DFT results

SnPt3S2Se6 (P3m1, No. 156), V_S (q = 0) (next to 3 Sn), 36-atom cell by r2SCAN+D3(BJ) → electronic density of states near the Fermi level (within about 0.4 eV) 0.106 states/eV per atom
MgCdZnO3 (P21/m, No. 11), F_i (q = 0), 24-atom cell, from the pure elements by r²SCAN (remark: doubtful: the cell, or its vacuum, may be too small for this result) → ΔE_f 0.8 eV
cubic silver(I) oxide (111) surface (Pn-3m, No. 224), 10.9 Å film by HSE06+D3(BJ) → electron affinity (EA) 4.1 eV
Ga3AlAs2P2 (010) surface (Cm, No. 8), 3.9 Å film by HSE06@PBE → calculated direct band gap 2.716 eV